Mo2FeNi3 (space group P63/mmc); r²SCAN; average spin moment ms per Fe site including the moments it induces: 5.72 μ_B